DFT results

Y3Al2N5 [Immm] by SevenNet-0 (machine-learned potential) => volume 12.6 Å³/atom
NiTi<sub>2</sub>, (101)-oriented film, ≈14-Å-thick layer, film plane {310} in the underlying cubic frame, outermost Ti exchanged for Zr by LDA => density of states within about 0.2 eV of the Fermi level 0.915 states/eV per atom
InNi<sub>2</sub>Sn [Pmm2], neutral Va<sub>Sn</sub> defect (site 3 of 3), pure-element reservoirs, 24-atom supercell by LDA (remark: doubtful: it includes the strain energy of another functional's geometry) => defect formation energy 2.10 eV
BGa<sub>3</sub>N<sub>3</sub>P [P3m1], neutral Va<sub>Ga</sub> defect (site 1 of 3), supercell of 32 atoms by CAM-B3LYP (remark: doubtful: the moment doesn't fit the electron count, so bands are partly filled on this k-mesh) => computed widest gap near the Fermi level 0.600 eV, computed gap between filled and empty levels 0.000 eV, net spin moment of the cell 2 μB, largest spin moment on one atom 0.487 μB
Sc4SiS3 [I4/mmm], Te substituting for S (site 1 of 2), 1 in 12 by r2SCAN => density of states within about 0.4 eV of the Fermi level 0.375 states/eV per atom
HgZn4S3Te2 [R3m], (11-20) surface, 6.1 Å film by HSE12 => computed band gap 2.85 eV
MgPtSc [P31m], Au<sub>Pt</sub> defect (next to 6 Mg and 3 Sc), 1 in every 18 substituted by PBEsol => substitution energy 0.81 eV
Fe2Co2Al7 [C2/m], Pt substituting for Fe, 1 in 6 by HSEsol (remark: doubtful: the run may have ended in a false, metastable or unconverged electronic or spin state) => density of states within about 0.4 eV of the Fermi level 0.181 states/eV per atom, spin polarisation near the Fermi level 8.65 %, net spin moment of the cell 13.01 μB, largest spin moment on one atom 2.374 μB
CoGeMnTi [F-43m] by PBEsol+DMFT => largest lasting moment of a d shell in the paramagnet 0.070 μB, largest instantaneous moment of a d shell 1.776 μB
Pt3Cu2Al3 [P4mm], neutral Al-on-Cu antisite (next to 8 Al and 4 Pt), 32-atom cell, from the pure elements by PBEsol => defect formation energy -0.52 eV
Co<sub>6</sub>NbPt<sub>3</sub>Ti<sub>2</sub> [Pm], Fe<sub>Pt</sub> defect (next to 8 Co, 2 Nb and 2 Ti), 1 in every 6 substituted by PBEsol (remark: doubtful: the cells may be in different spin or electronic states, so their differences needn't come from the stated change) => substitution energy 1.17 eV
AsGa<sub>3</sub>In<sub>3</sub>P<sub>5</sub> [P3m1], neutral Va<sub>P</sub> defect (site 4 of 5), pure-element reservoirs, 36-atom supercell by PBEsol => defect formation energy 2.34 eV